DFT results

Ni₃CoTaZr [R3m]
functional: DFT-PBEsol
energy of mixing from ZrTaCo4 and ZrTaNi4 in the F-43m structure: -4.180 meV/atom